Calculations on (Cl3)(AsF6) (P21/c) with r²SCAN+rVV10 shifted to the HSE06 gap yield a photon energy at which the direct absorption coefficient reaches 1 μm⁻¹ of 3.98 eV, a computed onset–gap separation (E_onset − E_gap) of 0.06 eV, a photon energy at which the direct absorption coefficient reaches 10 μm⁻¹ of 4.97 eV, an α at 589 nm (direct transitions only) of 0.00 per μm and an ideal solar cell efficiency for a 0.5 μm thick absorber with direct absorption only of 0.0 %.

Calculations on tetragonal rubidium tetrafluoroaluminate (P4/mbm) with r²SCAN shifted to the HSE06 gap yield a photon energy at which the direct absorption coefficient reaches 1 μm⁻¹ of 9.99 eV, a computed onset–gap separation (E_onset − E_gap) of 0.46 eV, a photon energy at which the direct absorption coefficient reaches 10 μm⁻¹ of 10.73 eV, an α at 589 nm (direct transitions only) of 0.00 per μm and an ideal solar cell efficiency for a 0.5 μm thick absorber with direct absorption only of 0.0 %.

With r²SCAN+rVV10 shifted to the HSE06 gap, we obtain for monoclinic Al(HPO₄)(H₂PO₄)·4H₂O (P2₁) a photon energy at which the direct absorption coefficient reaches 1 μm⁻¹ of 8.58 eV, a computed onset–gap separation (E_onset − E_gap) of 0.91 eV, a photon energy at which the direct absorption coefficient reaches 10 μm⁻¹ of 9.39 eV, an α at 589 nm (direct transitions only) of 0.00 per μm and an ideal solar cell efficiency for a 0.5 μm thick absorber with direct absorption only of 0.0 %.

With r²SCAN+U+rVV10 shifted to the HSE06 gap, we obtain for triclinic ZnFe₂(SO₄)₄·14H₂O (P1̄) a photon energy at which the direct absorption coefficient reaches 1 μm⁻¹ of 3.83 eV, a computed onset–gap separation (E_onset − E_gap) of 0.07 eV, a photon energy at which the direct absorption coefficient reaches 10 μm⁻¹ of 4.14 eV, an α at 589 nm (direct transitions only) of 0.00 per μm and an ideal solar cell efficiency for a 0.5 μm thick absorber with direct absorption only of 0.2 %.

Calculations on orthorhombic thallium calcium bromide (Cmcm) with r²SCAN+rVV10 shifted to the HSE06 gap yield a photon energy at which the direct absorption coefficient reaches 1 μm⁻¹ of 4.75 eV, a computed onset–gap separation (E_onset − E_gap) of 0.22 eV, a photon energy at which the direct absorption coefficient reaches 10 μm⁻¹ of 5.34 eV, an α at 589 nm (direct transitions only) of 0.00 per μm and an ideal solar cell efficiency for a 0.5 μm thick absorber with direct absorption only of 0.0 %.

Calculations on triclinic C₁₀H₁₈N₈NiO₂ (P1̄) with r²SCAN+rVV10 shifted to the HSE06 gap yield a photon energy at which the direct absorption coefficient reaches 1 μm⁻¹ of 3.09 eV, a computed onset–gap separation (E_onset − E_gap) of 0.14 eV, a photon energy at which the direct absorption coefficient reaches 10 μm⁻¹ of 3.09 eV, an α at 589 nm (direct transitions only) of 0.00 per μm and an ideal solar cell efficiency for a 0.5 μm thick absorber with direct absorption only of 2.5 %.

With r²SCAN shifted to the HSE06 gap, we obtain for orthorhombic RuFr₃H₇ (Fmm2) a photon energy at which the direct absorption coefficient reaches 1 μm⁻¹ of 3.82 eV, a computed onset–gap separation (E_onset − E_gap) of 0.42 eV, a photon energy at which the direct absorption coefficient reaches 10 μm⁻¹ of 5.00 eV, an α at 589 nm (direct transitions only) of 0.00 per μm and an ideal solar cell efficiency for a 0.5 μm thick absorber with direct absorption only of 0.4 %.

Calculations on triclinic C₂₆H₂₄MnN₆O₂S₂ (P1̄) with r²SCAN+rVV10 shifted to the HSE06 gap yield a photon energy at which the direct absorption coefficient reaches 1 μm⁻¹ of 4.45 eV, a computed onset–gap separation (E_onset − E_gap) of 1.05 eV, a photon energy at which the direct absorption coefficient reaches 10 μm⁻¹ of 4.75 eV, an α at 589 nm (direct transitions only) of 0.00 per μm and an ideal solar cell efficiency for a 0.5 μm thick absorber with direct absorption only of 0.2 %.

Calculations on triclinic C₃₈H₂₈N₂O₈ (P1̄) with r²SCAN+rVV10 shifted to the HSE06 gap yield a photon energy at which the direct absorption coefficient reaches 1 μm⁻¹ of 4.27 eV, a computed onset–gap separation (E_onset − E_gap) of 0.78 eV, a photon energy at which the direct absorption coefficient reaches 10 μm⁻¹ of 4.33 eV, an α at 589 nm (direct transitions only) of 0.00 per μm and an ideal solar cell efficiency for a 0.5 μm thick absorber with direct absorption only of 0.3 %.

With r²SCAN shifted to the HSE06 gap, we obtain for rhombohedral AcCsO₂ (R3̄m) a photon energy at which the direct absorption coefficient reaches 1 μm⁻¹ of 4.08 eV, a computed onset–gap separation (E_onset − E_gap) of 0.32 eV, a photon energy at which the direct absorption coefficient reaches 10 μm⁻¹ of 5.32 eV, an α at 589 nm (direct transitions only) of 0.00 per μm and an ideal solar cell efficiency for a 0.5 μm thick absorber with direct absorption only of 0.0 %.

Calculations on monoclinic TaCaNaS₄ (P2₁/m) with r²SCAN+rVV10 shifted to the HSE06 gap yield a photon energy at which the direct absorption coefficient reaches 1 μm⁻¹ of 3.59 eV, a computed onset–gap separation (E_onset − E_gap) of 0.46 eV, a photon energy at which the direct absorption coefficient reaches 10 μm⁻¹ of 3.74 eV, an α at 589 nm (direct transitions only) of 0.00 per μm and an ideal solar cell efficiency for a 0.5 μm thick absorber with direct absorption only of 1.2 %.

Calculations on triclinic Cd₃O₆S (P1̄) with r²SCAN shifted to the HSE06 gap yield a photon energy at which the direct absorption coefficient reaches 1 μm⁻¹ of 3.37 eV, a computed onset–gap separation (E_onset − E_gap) of 0.21 eV, a photon energy at which the direct absorption coefficient reaches 10 μm⁻¹ of 4.80 eV, an α at 589 nm (direct transitions only) of 0.00 per μm and an ideal solar cell efficiency for a 0.5 μm thick absorber with direct absorption only of 1.6 %.